{"formula": "triclinic C22H20CuN4O6", "sg": "P-1", "xc": "r²SCAN+rVV10", "nitrogen 2p occupation number per atom": 3.3, "band center ε_2p − E_VBM of occupied N states [eV]": -4.50, "hydrogen 1s occupation number per atom": 0.6, "band center ε_1s − E_VBM of occupied H states [eV]": -5.66, "copper 3d occupation number per atom": 9.3, "band center ε_3d − E_VBM of occupied Cu states [eV]": -2.41}
{"formula": "cubic K2PaWO6", "sg": "Fm-3m", "xc": "r2SCAN meta-GGA", "potassium 3p occupation number per atom": 5.9, "mean energy of the filled potassium 3p states measured from the Fermi level [eV]": -14.63, "protactinium 6d occupation number per atom": 1.7, "mean energy of the filled protactinium 6d states measured from the Fermi level [eV]": -5.80, "protactinium 5f occupation number per atom": 1.5, "mean energy of the filled protactinium 5f states measured from the Fermi level [eV]": -4.57}
{"formula": "monoclinic C3H15Cl3MnNO3P", "sg": "P21", "xc": "r²SCAN+rVV10", "nitrogen 2p occupation number per atom": 3.7, "band center ε_2p − E_VBM of occupied N states [eV]": -9.04, "hydrogen 1s occupation number per atom": 0.5, "band center ε_1s − E_VBM of occupied H states [eV]": -6.83, "manganese 3d occupation number per atom": 5.2, "band center ε_3d − E_VBM of occupied Mn states [eV]": -1.63}
{"formula": "orthorhombic SrLaGa", "sg": "Cmcm", "xc": "r2SCAN meta-GGA", "lanthanum 5d occupation number per atom": 2.2, "mean energy of the filled lanthanum 5d states measured from the Fermi level [eV]": -1.18, "lanthanum 4f occupation number per atom": 0.1, "mean energy of the filled lanthanum 4f states measured from the Fermi level [eV]": -0.86, "gallium 4s occupation number per atom": 1.2, "mean energy of the filled gallium 4s states measured from the Fermi level [eV]": -5.76}
{"formula": "rhombohedral LaRu2PdGa4", "sg": "R-3m", "xc": "r2SCAN meta-GGA", "lanthanum 5d occupation number per atom": 2.1, "mean energy of the filled lanthanum 5d states measured from the Fermi level [eV]": -1.88, "lanthanum 4f occupation number per atom": 0.1, "mean energy of the filled lanthanum 4f states measured from the Fermi level [eV]": -1.40, "ruthenium 4d occupation number per atom": 7.5, "mean energy of the filled ruthenium 4d states measured from the Fermi level [eV]": -1.91}
{"formula": "rhombohedral YPdAuZn", "sg": "R3m", "xc": "r2SCAN meta-GGA", "zinc 3d occupation number per atom": 10, "mean energy of the filled zinc 3d states measured from the Fermi level [eV]": -7.51}
{"formula": "Sr2YNbO6", "sg": "C2/m", "xc": "r2SCAN meta-GGA", "yttrium 4d occupation number per atom": 1.3, "band center ε_4d − E_VBM of occupied Y states [eV]": -2.18, "niobium 4d occupation number per atom": 2.5, "band center ε_4d − E_VBM of occupied Nb states [eV]": -3.16, "oxygen 2p occupation number per atom": 5.0, "band center ε_2p − E_VBM of occupied O states [eV]": -1.55}
{"formula": "LaIn2Sn", "sg": "P4/mmm", "xc": "r2SCAN meta-GGA", "indium 5p occupation number per atom": 1.8, "mean energy of the filled indium 5p states measured from the Fermi level [eV]": -2.76, "tin 5s occupation number per atom": 1.4, "mean energy of the filled tin 5s states measured from the Fermi level [eV]": -7.03, "tin 5p occupation number per atom": 2.4, "mean energy of the filled tin 5p states measured from the Fermi level [eV]": -2.44}
{"formula": "tetragonal GaCrCl2F", "sg": "P4/mmm", "xc": "r²SCAN+U", "chlorine 3p occupation number per atom": 5.5, "band center ε_3p − E_VBM of occupied Cl states [eV]": -4.30, "fluorine 2p occupation number per atom": 5.7, "band center ε_2p − E_VBM of occupied F states [eV]": -6.33}
{"formula": "orthorhombic Pd8GeBi2", "sg": "Immm", "xc": "r2SCAN meta-GGA", "bismuth 6s occupation number per atom": 1.7, "mean energy of the filled bismuth 6s states measured from the Fermi level [eV]": -11.56, "bismuth 6p occupation number per atom": 3.1, "mean energy of the filled bismuth 6p states measured from the Fermi level [eV]": -4.12}
{"formula": "C10H10Cl4MnN2", "sg": "C2/c", "xc": "r²SCAN+rVV10", "carbon 2p occupation number per atom": 2.5, "band center ε_2p − E_VBM of occupied C states [eV]": -6.36, "chlorine 3p occupation number per atom": 5.7, "band center ε_3p − E_VBM of occupied Cl states [eV]": -2.41}
{"formula": "tetragonal LaIrC", "sg": "P42/mmc", "xc": "r2SCAN meta-GGA", "lanthanum 5d occupation number per atom": 1.9, "mean energy of the filled lanthanum 5d states measured from the Fermi level [eV]": -2.99, "lanthanum 4f occupation number per atom": 0.2, "mean energy of the filled lanthanum 4f states measured from the Fermi level [eV]": -1.99, "iridium 5d occupation number per atom": 7.7, "mean energy of the filled iridium 5d states measured from the Fermi level [eV]": -2.66}
{"formula": "tetragonal Ba2Te3", "sg": "I41/amd", "xc": "r²SCAN+rVV10", "barium 5p occupation number per atom": 6.0, "mean energy of the filled barium 5p states measured from the Fermi level [eV]": -12.77, "tellurium 5s occupation number per atom": 1.9, "mean energy of the filled tellurium 5s states measured from the Fermi level [eV]": -9.88, "tellurium 5p occupation number per atom": 5.0, "mean energy of the filled tellurium 5p states measured from the Fermi level [eV]": -1.42}
{"formula": "triclinic La(H2PO2)3", "sg": "P-1", "xc": "r2SCAN meta-GGA", "phosphorus 3p occupation number per atom": 1.9, "band center ε_3p − E_VBM of occupied P states [eV]": -4.87, "oxygen 2p occupation number per atom": 4.9, "band center ε_2p − E_VBM of occupied O states [eV]": -2.30}
{"formula": "hexagonal Fe6Ge2B", "sg": "P-62m", "xc": "r2SCAN meta-GGA", "boron 2p occupation number per atom": 2.8, "mean energy of the filled boron 2p states measured from the Fermi level [eV]": -4.69}
{"formula": "monoclinic BaAlNbO5", "sg": "C2/c", "xc": "r2SCAN meta-GGA", "barium 5p occupation number per atom": 5.9, "band center ε_5p − E_VBM of occupied Ba states [eV]": -9.83, "aluminum 3p occupation number per atom": 0.7, "band center ε_3p − E_VBM of occupied Al states [eV]": -2.99, "niobium 4d occupation number per atom": 2.5, "band center ε_4d − E_VBM of occupied Nb states [eV]": -3.46}
{"formula": "trigonal Ti3CrIn2C2", "sg": "P3m1", "xc": "r2SCAN meta-GGA", "indium 5p occupation number per atom": 2.3, "mean energy of the filled indium 5p states measured from the Fermi level [eV]": -2.97, "carbon 2p occupation number per atom": 3.4, "mean energy of the filled carbon 2p states measured from the Fermi level [eV]": -3.74}
{"formula": "monoclinic PtIrTe4", "sg": "P2/m", "xc": "r²SCAN+rVV10", "platinum 5d occupation number per atom": 8.9, "mean energy of the filled platinum 5d states measured from the Fermi level [eV]": -3.94, "iridium 5d occupation number per atom": 8.1, "mean energy of the filled iridium 5d states measured from the Fermi level [eV]": -2.82, "tellurium 5s occupation number per atom": 1.9, "mean energy of the filled tellurium 5s states measured from the Fermi level [eV]": -11.66}
{"formula": "rhombohedral Mg2IrCu3", "sg": "R-3m", "xc": "r2SCAN meta-GGA", "iridium 5d occupation number per atom": 8.6, "mean energy of the filled iridium 5d states measured from the Fermi level [eV]": -2.34, "copper 3d occupation number per atom": 9.8, "mean energy of the filled copper 3d states measured from the Fermi level [eV]": -2.96}
{"formula": "monoclinic La3Pd3Ga", "sg": "C2/m", "xc": "r2SCAN meta-GGA", "gallium 4s occupation number per atom": 1.2, "mean energy of the filled gallium 4s states measured from the Fermi level [eV]": -6.40, "gallium 4p occupation number per atom": 2.0, "mean energy of the filled gallium 4p states measured from the Fermi level [eV]": -2.45}
{"formula": "monoclinic Zr2AuGa2", "sg": "C2/m", "xc": "r2SCAN meta-GGA", "zirconium 4d occupation number per atom": 3.0, "mean energy of the filled zirconium 4d states measured from the Fermi level [eV]": -1.79, "gold 5d occupation number per atom": 9.4, "mean energy of the filled gold 5d states measured from the Fermi level [eV]": -5.48, "gallium 4s occupation number per atom": 1.1, "mean energy of the filled gallium 4s states measured from the Fermi level [eV]": -6.91}
{"formula": "monoclinic SrLa3Cr4O12", "sg": "Cm", "xc": "r²SCAN+U", "oxygen 2p occupation number per atom": 4.9, "mean energy of the filled oxygen 2p states measured from the Fermi level [eV]": -3.31}
{"formula": "triclinic NiRh4Ir7", "sg": "P-1", "xc": "r2SCAN meta-GGA", "nickel 3d occupation number per atom": 8.7, "mean energy of the filled nickel 3d states measured from the Fermi level [eV]": -2.28, "rhodium 4d occupation number per atom": 8.2, "mean energy of the filled rhodium 4d states measured from the Fermi level [eV]": -3.28, "iridium 5d occupation number per atom": 7.8, "mean energy of the filled iridium 5d states measured from the Fermi level [eV]": -3.86}
{"formula": "rhombohedral Na4AgBr5", "sg": "R-3m", "xc": "r²SCAN+rVV10", "silver 4d occupation number per atom": 9.9, "band center ε_4d − E_VBM of occupied Ag states [eV]": -1.82, "bromine 4p occupation number per atom": 5.7, "band center ε_4p − E_VBM of occupied Br states [eV]": -2.03}
{"formula": "triclinic Sr2CrN3", "sg": "P-1", "xc": "r2SCAN meta-GGA", "chromium 3d occupation number per atom": 4.4, "band center ε_3d − E_VBM of occupied Cr states [eV]": -3.64, "nitrogen 2p occupation number per atom": 4.3, "band center ε_2p − E_VBM of occupied N states [eV]": -3.15}
{"formula": "hexagonal LaNi4Ga6", "sg": "P-6m2", "xc": "r2SCAN meta-GGA", "lanthanum 5d occupation number per atom": 2.3, "mean energy of the filled lanthanum 5d states measured from the Fermi level [eV]": -2.83, "lanthanum 4f occupation number per atom": 0.2, "mean energy of the filled lanthanum 4f states measured from the Fermi level [eV]": -1.74, "nickel 3d occupation number per atom": 8.9, "mean energy of the filled nickel 3d states measured from the Fermi level [eV]": -2.01}
{"formula": "tetragonal CsRbSrI4", "sg": "I4mm", "xc": "r²SCAN+rVV10", "cesium 5p occupation number per atom": 6.0, "band center ε_5p − E_VBM of occupied Cs states [eV]": -7.44, "rubidium 4p occupation number per atom": 6.0, "band center ε_4p − E_VBM of occupied Rb states [eV]": -10.23, "iodine 5p occupation number per atom": 5.8, "band center ε_5p − E_VBM of occupied I states [eV]": -0.95}
{"formula": "CaNiSi2O6", "sg": "C2/c", "xc": "r²SCAN+U", "nickel 3d occupation number per atom": 8.2, "band center ε_3d − E_VBM of occupied Ni states [eV]": -2.02, "silicon 3p occupation number per atom": 0.9, "band center ε_3p − E_VBM of occupied Si states [eV]": -4.95, "oxygen 2p occupation number per atom": 5.2, "band center ε_2p − E_VBM of occupied O states [eV]": -3.18}
{"formula": "monoclinic Zr4NiCuP2", "sg": "Pm", "xc": "r2SCAN meta-GGA", "zirconium 4d occupation number per atom": 3.2, "mean energy of the filled zirconium 4d states measured from the Fermi level [eV]": -2.07, "nickel 3d occupation number per atom": 8.8, "mean energy of the filled nickel 3d states measured from the Fermi level [eV]": -2.34, "copper 3d occupation number per atom": 9.6, "mean energy of the filled copper 3d states measured from the Fermi level [eV]": -3.79}
{"formula": "trigonal AgCdRhCl6", "sg": "P-31c", "xc": "r2SCAN meta-GGA", "silver 4d occupation number per atom": 9.9, "band center ε_4d − E_VBM of occupied Ag states [eV]": -1.92, "cadmium 4d occupation number per atom": 10, "band center ε_4d − E_VBM of occupied Cd states [eV]": -7.51, "rhodium 4d occupation number per atom": 7.6, "band center ε_4d − E_VBM of occupied Rh states [eV]": -2.15}
{"formula": "Na2S2O7", "sg": "P-1", "xc": "r2SCAN meta-GGA", "sulfur 3p occupation number per atom": 1.3, "band center ε_3p − E_VBM of occupied S states [eV]": -6.23, "oxygen 2p occupation number per atom": 4.9, "band center ε_2p − E_VBM of occupied O states [eV]": -2.82}
{"formula": "rhombohedral Cs3NbOS3", "sg": "R3m", "xc": "r²SCAN+rVV10", "cesium 5p occupation number per atom": 6.0, "band center ε_5p − E_VBM of occupied Cs states [eV]": -7.52, "niobium 4d occupation number per atom": 3.5, "band center ε_4d − E_VBM of occupied Nb states [eV]": -2.50, "oxygen 2p occupation number per atom": 4.8, "band center ε_2p − E_VBM of occupied O states [eV]": -2.82}